At the r²SCAN+rVV10 with HSE06 band edges level, the InOBr/ZrS2 vdW heterojunction (remark: this method failed a lab check: barrier for holes) shows a hole barrier from the lower sheet into the upper of 0.954 eV. According to r²SCAN+rVV10 with HSE06 band edges, the LaOBr/ZrSe2 vdW heterojunction (remark: this method failed a lab check: barrier for holes) has a hole barrier from the lower sheet into the upper of 1.90 eV. At the r²SCAN+rVV10 with HSE06 band edges level, the SnSe/GaSe vdW heterojunction (remark: this method failed a lab check: barrier for holes) shows a hole barrier from the lower sheet into the upper of -1.66 eV. According to r²SCAN+rVV10 with HSE06 band edges, the SrFI/GaS vdW heterojunction (remark: this method failed a lab check: barrier for holes) has a hole barrier from the lower sheet into the upper of 0.388 eV.